We ran rev-vdW-DF2 on a bilayer of MoSSe (S-Mo-Se from the bottom) in AbA CbC stacking (sites lettered from the bottom, anions in capitals) (remark: not checked against measurements) and found that its electrostatic potential step (vacuum above minus below) is 1362.9 mV, its interlayer shear mode of rigid layers is 14.7 cm-1 and its interlayer breathing mode of rigid layers is 30.2 cm-1. When gas-phase abstraction from Si2H6 by atomic hydrogen to form SiH3SiH2 and H2 is calculated with CCSD(T)//ωB97X-D3(BJ) (remark: the same calculation in ωB97M-V missed its lab check on activation energies), the activation enthalpy at 298 K (from separated reactants, doublet path) is 12.1 kJ/mol. When the vacancy-Si pair (Vac_Ga–Si_Ga) in GaInO4Zn in #10 (Ga and Zn ordered in rows, charge -1, spin 1/2, about C1 symmetry, nucleus: Ga with 5 O at 1.85 to 2.20 Å, 1.89 Å from the atom with the most spin) is calculated with HSE06 (remark: this charge is never the stable one; the isotropic part lacks core polarization), the principal ⁶⁹Ga hyperfine value (smallest in size) is -89.6 MHz, the principal ⁶⁹Ga hyperfine value (middle in size) is -90.9 MHz and the principal ⁶⁹Ga hyperfine value (largest in size) is -92.8 MHz. When cerium-substituted P21/c HfO2 (6.25% of cation sites) with the dopants filling adjacent cation planes in turn, the planes stacked along the polar phase's b axis (stress-free, Hf30Ce2O64 cell) is calculated with LDA, the mean static permittivity (at fixed strain) is 18.4, the lowest principal static permittivity (at fixed strain) is 15.1, the middle principal static permittivity (at fixed strain) is 19.0 and the highest principal static permittivity (at fixed strain) is 21.0. When HfCl4 adsorbed on amorphous Al2O3 with no terminating surface groups (1.11 nm² cell, gas at 10 Pa) is calculated with transition-state theory on optB88-vdW//r²SCAN+rVV10 (remark: not checked against measurements; one patch of a glass that a learned potential made), the log10 of the equilibrium fractional coverage by the intact molecule, ignoring reactions (250 °C) is 0.0. When an Ar interstitial (Ar_i) in cubic diamond (C) (in the growth that favours it most, with chemical potentials relative to the elements of 0 eV for Ar) is calculated with r²SCAN with HSE06 band edges (remark: a lower state may be missing; not checked against measurements), the formation energy with Fermi level at valence band top (charge +1) is 26.16 eV, the formation energy with Fermi level at valence band top (charge 0) is 27.71 eV, the formation energy with Fermi level at valence band top (charge -1) is 33.37 eV and the formation energy with Fermi level in mid gap is 27.71 eV. We ran harmonic transition-state theory on optB88-vdW//rev-vdW-DF2 on CH3OH_ad → CH2OH_ad + H_ad on IrSi (011) (Si-terminated, axes b < a < c) (remark: the same calculation in rev-vdW-DF2 missed its lab check on barriers) and found that its log10 of the forward rate constant in s⁻¹ (200 °C) is -2.9, its log10 of the forward rate constant in s⁻¹ (300 °C) is -0.3, its log10 of the forward rate constant in s⁻¹ (400 °C) is 1.5, its log10 of the backward rate constant in s⁻¹ (300 °C, per site at unit coverages) is 2.8 and its log10 of the reaction probability per collision from the gas (300 °C) is -8.8. When interstitial Ti in TiSi2 in Cmcm is calculated with r²SCAN + transition-state theory with r²SCAN vibrations (remark: this method missed its lab check on diffusion in compounds; its lowest form is Ti on Si's site plus Si interstitial; a lower path may exist; uses lower magnetic states in which it wasn't relaxed), the log10 of the defect's own diffusion coefficient in cm²/s at 300 °C (along c) is -13.0. When Pt incorporated on the Si sublattice (Pt_Si) in quartz (O2Si) in #154 (charge +1, spin 1/2, about C2 symmetry, nucleus: O with 1 Si at 1.68 Å and 1 Pt at 1.83 Å, 1.83 Å from the atom with the most spin, mean of 2 alike) is calculated with HSE06 (remark: the ground state is unsure), the isotropic ¹⁷O hyperfine coupling a is 1.95 MHz, the axial ¹⁷O hyperfine coupling b (A∥ = a + 2b) is -22.7 MHz, the quadrupole coupling eQVzz/h of ¹⁷O is -7.27 MHz, the field-gradient asymmetry η is 0.76, the net spin on the atom (in its Voronoi cell) is 0.061 electrons and the net p spin on the atom (in its PAW sphere) is 0.045 electrons. We ran r²SCAN+rVV10 on the reaction H2(g) + F* → H* + HF(g) (exchange with a surface group; the two bonds swap partners) at a surface Si atom on Si(111):F (1.15 nm² cell) and found that its H-Si distance at the transition state (a bond that the reaction forms) is 1.69 Å, its H-F distance at the transition state (a bond that the reaction forms) is 1.22 Å, its H-H distance at the transition state (a bond that the reaction breaks) is 0.97 Å, its Si-F distance at the transition state (a bond that the reaction breaks) is 1.98 Å and its lower bound on the transition state's imaginary frequency is 1084 cm-1. We ran spin-polarized r²SCAN+rVV10 on geometries relaxed without spin on (0001)-oriented wurtzite AlN between short-circuited cobalt-terminated CoSi2(001) electrodes (8 cation planes thick, fluorite-type CoSi2 strained to fit the film, abrupt single-domain model) (remark: the same calculation in r2SCAN+rVV10 missed its lab check; an electrode reconstructed; includes any change in the interface's bonding) and found that its change in the electron barrier on polarization switching (pointing away from the electrode minus toward it) is 1.41 eV. When the band of the wag of NH2 bonded to Hf and Si (the lower in wavenumber of 2 such; one mode per cell) at the reacting site after the step N-HfCl3* + NH3 → N-HfCl2(NH2)* + HCl (earlier: HfCl4 binds at N-H and loses Cl as HCl) on β-Si3N4(0001) with 6.0 NH2 and 6.0 NH per nm² (1.5 nm² cell) is calculated with PBEsol (remark: such values missed their lab check in r2SCAN+rVV10; the product may have lower forms), the harmonic wavenumber is 845 cm-1. When the removal of one surface atom as IrH(g) on initially bare Ir(111), after adsorbing 15.7 H per nm² (0.76 nm² cell) is calculated with rev-vdW-DF2//r²SCAN+rVV10 (remark: not checked against measurements; an upper bound), the removal energy (at the easiest site found, with any ligands taken from the surface) is 7.38 eV. When the dissociation of adsorbed Ta(C2H5)I4 into adsorbed TaI4 and C2H5 on the Al-terminated Al3Ta(110) surface is calculated with r²SCAN+rVV10//rev-vdW-DF2 (remark: the same calculation in rev-vdW-DF2 missed its lab check), the activation barrier from the adsorbed reactant is 0.34 eV. When an In atom (bonded to 6 O at 2.05 to 2.40 Å) in non-crystalline In2O3 (defect-free, quenched sample 1) is calculated with r2SCAN (remark: such values missed their lab check, which had only other elements; a learned potential made the glass), the quadrupole coupling C_Q of ¹¹⁵In is -182 MHz and the field-gradient asymmetry η is 0.79. When orthorhombic NiSi in #62 ((010) top surface, current along [100], single crystal with fully diffuse surfaces) is calculated with r²SCAN + a Boltzmann size-effect model (remark: not checked against measurements; its bulk resistivity comes from a calculation that missed its lab check), the thin-film resistivity at 295 K (5 nm thick) is 16.6 μΩ cm, the thin-film resistivity at 295 K (10 nm thick) is 13.1 μΩ cm and the thin-film resistivity at 295 K (20 nm thick) is 10.9 μΩ cm. When the gas-phase reaction ZnCl(NEtMe) → ZnHCl + MeN=CHMe is calculated with transition-state theory on r²SCAN-D4//PBE0-D3(BJ) (remark: not checked against measurements), the log10 of the high-pressure rate constant in s⁻¹ (200 °C) is -4.9, the log10 of the high-pressure rate constant in s⁻¹ (300 °C) is -1.6 and the log10 of the high-pressure rate constant in s⁻¹ (400 °C) is 0.6. We ran r²SCAN ΔSCF on r²SCAN+rVV10 geometries on a surface O atom (bonded to 3 Mo, and to Al of the adsorbate; 0.2 Å above the adsorbate-free surface's top heavy atom; one of 2 alike) beside reacted AlEt3 (split into C4H10Al (on O) and C2H5 (on Mo)) on Mo(110) with half a monolayer of O adsorbed at three-fold hollows in a (2×1) pattern (coverage 0.89 per nm²) (remark: its lab check passed, but had no case like this; other products may be lower) and found that its core-level O 1s binding energy (from the Fermi level, calibrated to one measured line) is 530.78 eV. When w-Al0.83Sc0.17N with mutually compensating cation and nitrogen vacancies (4.17% and 4.17% of the respective sublattices) (stress-free, one quasi-random Al38Sc8N46 cell) is calculated with r²SCAN+rVV10, the lattice constant a is 3.202 Å and the lattice constant c is 4.951 Å. We ran r2SCAN on an O atom (bonded to 2 In and 2 Zn; 3.69 Å from the defect) at an O vacancy holding one H (charge +1; as H on metal; the missing O was bonded to 4 Zn; nearest metals Zn at 1.7 Å, Zn at 2.0 Å, Zn at 2.4 Å, Zn at 2.6 Å and Zn at 3.4 Å) in indium zinc oxide (amorphous, 1 In per 3 Zn) (remark: not checked against measurements; a learned potential made the glass; includes a lasting rearrangement of the glass; without the cell's charged background, about 0.2 eV higher per unit of positive charge; with the core hole its sign may differ) and found that its initial-state O 1s binding-energy shift (relative to its element's mean in the defect-free film) is -0.14 eV and its initial-state O 1s binding-energy shift (relative to the same atom without the defect) is -0.12 eV. When gaseous InC5H15N2, the monomer of In2(NMe2)4(Me)2 (from the crystal with space group P21/c, 4 formula units per primitive cell, hypothetical packing copied from the Ga analogue, an ordered model of a disordered crystal) is calculated with rev-vdW-DF2, the dipole moment is 0.72 D. When an isolated slab with 6 metal-atom layers built from bulk P42/nmc Hf0.5Zr0.5O2 in the (110) orientation (indexed on a 3.6 × 3.6 × 5.2 Å cell, Hf and Zr in alternate planes, with 2 HCl taken up on each face per 26 Å² cell) is calculated with r²SCAN+rVV10 (remark: not checked against measurements; it may have no barrier to the lower form; only metastable), the mean bond length of Cl bound to 1 cation (at the surface) is 2.47 Å, the mean Bader charge of Cl bound to 1 cation (at the surface) is -0.66 e, the mean bond length of O bound to 4 cations (at the surface) is 2.21 Å, the mean Bader charge of O bound to 4 cations (at the surface) is -1.34 e, the mean bond length of OH bound to 2 cations (at the surface) is 2.12 Å and the mean Bader charge of OH bound to 2 cations (at the surface) is -0.66 e. We ran HSE06 on a Si dangling bond (backed by three O) with B in place of the Si near the interface of SiO2 on Si(001) (3.1 Å into the amorphous SiO2 from interface 1) (remark: one site in one model; not checked against measurements) and found that its passivation reaction energy (negative if exothermic) exchanging atoms with α-rhombohedral B and Si (Fermi level at mid-gap of Si) is -1.31 eV. When the gas-phase reaction Ge(CH2Ph)Cl3 → GeCl3 + CH2Ph is calculated with PBE0-D3(BJ), the Ge-C distance to the leaving ligand in the reactant is 1.944 Å, the total Wiberg-Mayer bond order to the leaving ligand is 0.84, the relaxed force constant of the bond that breaks is 242 N/m, the Bader charge on the leaving ligand in the reactant is -0.22 e and the electronic dissociation energy to unrelaxed fragments is 322 kJ/mol. We ran RPBE on a Ru adatom on Ag(100) (remark: the same calculation in r2SCAN+rVV10 missed its lab check on metal adatoms) and found that its adsorption energy from the free atom (negative if bound) is -2.366 eV. We ran HSE06 on F occupying the oxygen site in a-Ga2O3 (remark: a learned potential made the glass; not checked against measurements) and found that its standard deviation over sites of the reaction energy of filling the O vacancy (from ½F2, charge 0 when empty and +1 when filled, Fermi level at the conduction band minimum) is 0.31 eV and its standard deviation over sites of the reaction energy of filling the O vacancy (from ½F2, charge +2 when empty and +1 when filled, Fermi level at the conduction band minimum) is 0.59 eV. When a Se atom (bonded to 2 H, and to Ni of the surface) of intact adsorbed H2Se on bare NiAl(110) (coverage 1.08 per nm²) is calculated with RPBE ΔSCF on r²SCAN+rVV10 geometries (remark: its lab check passed, but had no case like this; its calibration, in a metal, may not carry over; at best metastable, as a reacted form is lower), the core-level Se 3d5/2 binding energy (from the Fermi level, calibrated to one measured line) is 56.01 eV. When vanadium incorporated on the Hf sublattice in monoclinic HfO2 (in its lowest form at each charge) is calculated with r2SCAN (remark: the supercell may bias an open shell's anisotropy; not checked against measurements), the slope of the formation energy with tensile biaxial strain in the (001) plane (charge -1, Fermi level at the valence band top) is 29 meV/% and the slope of the formation energy with tensile strain under uniaxial stress along [100] (charge -1, Fermi level at the valence band top) is -30 meV/%. We ran PBEsol on polar orthorhombic (Pca21) HfO2 with La on 12.5% of the cation sites, Ge on 6.25% of the cation sites and compensating vacancies on 3.12% of the O sites (stress-free, one quasi-random Hf26La4Ge2O62 cell) (remark: not checked against measurements; the polar phase is strongly distorted; uncertain, as one strain is very soft) and found that its Hill bulk modulus is 169 GPa and its Hill shear modulus is 49 GPa. When an adlayer of CH2CHCH2 on Pt(111) (1.29 nm² cell) is calculated with rev-vdW-DF2, the work function (0.8 per nm²) is 5.31 eV, the mean Bader charge per adsorbate (0.8 per nm²) is 0.08 e, the work function (1.6 per nm²) is 4.84 eV, the mean Bader charge per adsorbate (1.6 per nm²) is 0.03 e, the work function (2.3 per nm²) is 4.49 eV and the mean Bader charge per adsorbate (2.3 per nm²) is -0.01 e. When the reaction TiCl4* + AlCl2* → AlCl3* + TiCl3* on the Al-terminated Al3Ti(110) surface is calculated with rev-vdW-DF2, the Ti-Cl distance in the transition state (breaking bond) is 3.44 Å, the Cl-Al distance in the transition state (forming bond) is 2.31 Å, the magnitude of the transition state's imaginary frequency (rigid slab) is 19 cm-1, the net Bader charge on the adsorbate in the transition state is -2.24 e and the zero-point correction to the forward barrier is -0.01 eV. When Ga2LiPt in #225 is calculated with r²SCAN+SOC (remark: not checked against measurements), the Fermi surface area summed over both spins is 25.9 Å⁻², the mean Fermi velocity is 11.0 ×10⁵ m/s and the density of states at the Fermi level is 0.217 states/(eV atom).